With r²SCAN, we obtain for Be substituting for In in ZB InP (ground-state configuration in each charge state) a diagonal component of the isotropic elastic dipole tensor, P_11 = P_22 = P_33 (charge state -1, E_F at VBM, positive for lattice expansion) of -10.9 eV.
Calculations on Ni substituting for Al in zinc blende AlAs in F-43m (ground-state configuration in each charge state) with r²SCAN (remark: not checked against measurements) yield a principal value of the isotropic elastic dipole tensor, P, for q = 0 (positive = expansive) of -2.7 eV.
With HSE, we obtain for Pb substituting for Zn in zinc blende ZnSe (ground-state configuration in each charge state) (remark: not checked against measurements) a principal value of the isotropic elastic dipole tensor, P, for q = 0 (positive = expansive) of 10.3 eV.
Calculations on Mo on Ga's site in zinc-blende GaP in F-43m (in its lowest form at each charge) with DD-r2SCAN (remark: not checked against measurements) yield a diagonal component of the isotropic elastic dipole tensor, P_11 = P_22 = P_33 (charge state +1, E_F at VBM, positive for lattice expansion) of 2.6 eV.
Calculations on interstitial Hf in CaF2 in Fm-3m (in the lowest form on its migration path) with r²SCAN (remark: a rival form or path lies close; the supercell may bias an open shell's anisotropy; not checked against measurements) yield a diagonal component of the isotropic elastic dipole tensor, P_11 = P_22 = P_33 (charge state +2, E_F at VBM, positive for lattice expansion) of 12.8 eV.
With r²SCAN, we obtain for a Te vacancy defect in sphalerite ZnTe (ground-state configuration in each charge state) (remark: not checked against measurements) a diagonal component of the isotropic elastic dipole tensor, P_11 = P_22 = P_33 (charge state +2, E_F at VBM, positive for lattice expansion) of 9.5 eV.
Calculations on Tc substituting for Si in zinc blende Si0.5Ge0.5 in F-43m (ordered phase of the alloy, minimum-energy defect configuration at each q) with HSE (remark: not checked against measurements) yield a diagonal component of the isotropic elastic dipole tensor, P_11 = P_22 = P_33 (charge state -1, E_F at VBM, positive for lattice expansion) of 1.0 eV.
With DD-r2SCAN, we obtain for Au on Zn's site in zinc-blende ZnS in F-43m (in its lowest form at each charge) (remark: not checked against measurements) a diagonal component of the isotropic elastic dipole tensor, P_11 = P_22 = P_33 (charge state -1, E_F at VBM, positive for lattice expansion) of 2.7 eV.
With HSE, we obtain for a substitutional Bi dopant in α-Ge (ground-state configuration in each charge state) a diagonal component of the isotropic elastic dipole tensor, P_11 = P_22 = P_33 (charge state +1, E_F at VBM, positive for lattice expansion) of 7.7 eV.
With GGA-PBEsol, we obtain for interstitial He in cubic BN (most stable configuration on the diffusion path) (remark: not checked against measurements) a principal value of the isotropic elastic dipole tensor, P, for q = 0 (positive = expansive) of 9.5 eV.
Calculations on a substitutional Ir dopant in bcc Fe in Im-3m with GGA-PBEsol (remark: the same calculation in RPBE missed its lab check) yield an elastic dipole P, with P_ij = P δ_ij (positive for expansion of the host) of 8.5 eV.